DFT results

## Cl occupying the oxygen site in a-InGaZnO4 cooled from the melt at 3 K/ps, at an O site originally bonded to Ga at 1.87 Å, Zn at 2.06 Å, In at 2.12 Å
DFT-r2SCAN results
remark: a learned potential made the glass; not checked against measurements; one site in one model
Fermi level, counted upwards from the conduction band minimum, at which the ion takes two electrons and parts into a neutral O vacancy and a distant ion (charge +1): 0.84 eV